Calculated properties

r²SCAN predicts that hexagonal Fe₂W(11-20) [P6₃/mmc, No. 194] has an E_vac − EF of 4.24 eV. GGA-PBEsol gives SnHf₂N MAX phase(10-12) [P6₃/mmc, No. 194] an E_vac − EF of 3.85 eV.